Within DD-r2SCAN, a missing C atom (VC) in β-SiC (total spin moment of 0 μB in the +2 charge state and 1 μB in the +1 charge state) (remark: such barriers missed their lab check, and real ones can be far lower) is found to have a Marcus activation energy for electron capture by the defect in charge state +2 of 0.01 eV, a classical thermal barrier for hole capture from the 1D configuration-coordinate model, starting charge state +1 of 0.65 eV and a nonradiative hole capture barrier in the Marcus approximation, charge state +1 before capture of 0.69 eV.